Simulation summary

Calculations on trigonal AlPb₅Li₆ (space group P3m1, No. 156) with DFT-PBEsol yield a calculated energy gap of 0.00 eV.
Calculations on C15 Rh₂Sr with DFT (LDA) yield a lowest optical phonon frequency at Γ (imaginary shown as negative) of 98.43 1/cm.
Calculations on orthorhombic ordered InP₀.₈₇₅As₀.₁₂₅ (space group Fmm2, No. 42) with PET-OMAD-S (machine-learned potential) yield a θD^el of 283.2 K.
With DFT-PBE, we obtain for monoclinic AlMn₈Zr₃ (space group Cm, No. 8) a formation energy per atom of -0.20 eV atom⁻¹.
Calculations on Nb2CN (space group P4/mmm) with DFT-PBE yield a D_calc of 7.976 g cm⁻³ and an average nearest-neighbor distance of 2.224 Å.
With DFT (LDA), we obtain for VBC (space group P-6m2) (-1.2% biaxial strain in the (11-20) plane) a lattice parameter a of 2.733 Å, a length of lattice vector c of 3.295 Å, a D_calc of 5.689 g cm⁻³, an average nearest-neighbor distance of 1.800 Å, a d_min(B–first shell) of 1.579 Å and a maximum first-shell bond length around boron of 1.589 Å.
Calculations on hexagonal TlZnGe (space group P6₃mc, No. 186) with DFT-r2SCAN (remark: doubtful: it includes the strain energy of another functional's geometry) yield a formation energy per atom of 0.24 eV atom⁻¹.
With DFT-PBE, we obtain for trigonal ZrBaCs₂S₄ (space group P3̄m1, No. 164) (at a pressure of 2 GPa) a lattice parameter a of 4.026 Å, a length of lattice vector c of 16.75 Å, a D_calc of 4.397 g cm⁻³, an average nearest-neighbor distance of 2.965 Å, a d_min(Zr–first shell) of 2.676 Å and a maximum first-shell bond length around zirconium of 2.676 Å.
With PBE+D3(BJ), we obtain for tetragonal tin monoxide an electronic DOS in a window of about ±0.2 eV centered on the Fermi energy of 0.036 states/eV per atom, a Hill shear modulus of 26.35 GPa, an E_VRH of 65.45 GPa, a C11 of 93.85 GPa, a C12 of 82.65 GPa and a C13 of 14.49 GPa.
With DFT-PBE, we obtain for orthorhombic Ga₃P₂As (space group Imm2, No. 44) ([001] axis strained uniaxially by -1.2%) an effective mass of electrons of 0.07 mₑ.
Calculations on tetragonal SrTiO₃ (strontium titanate) (space group P4/mbm, No. 127) (+1.6% equibiaxial strain in (110), other strain components zero) with PET-OMAD-S+D3(BJ) (machine-learned potential) yield an E_strain of 7.919 meV/atom and a mean biaxial stress (tension positive) of 6.564 GPa.
With DFT (LDA), we obtain for a sheet of ZrS2 (+2% biaxial strain in its plane) a calculated energy gap of 1.15 eV.
With PET-OMat-S (machine-learned potential), we obtain for tetragonal CoFe₆Mn (space group P4/mmm, No. 123) a formation energy per atom of 0.02 eV atom⁻¹.
With DFT-PBEsol, we obtain for HfZrWMo3 (space group R3m) (+1.5% biaxial strain in the (0001) plane) a lattice parameter a of 5.387 Å, a length of lattice vector c of 12.91 Å, a D_calc of 11.38 g cm⁻³, an average nearest-neighbor distance of 2.804 Å, a d_min(Hf–first shell) of 3.104 Å and a maximum first-shell bond length around hafnium of 3.290 Å.
With WC, we obtain for BaPd2Bi2 (space group P4/mmm) an electronic DOS in a window of about ±0.2 eV centered on the Fermi energy of 0.478 states/eV per atom.
With PET-OMat-S (machine-learned potential), we obtain for orthorhombic TaLaSe₄ (space group Cmc2₁, No. 36) (at a pressure of 1.5 GPa) a cell volume per atom of 25.9 Å³/atom.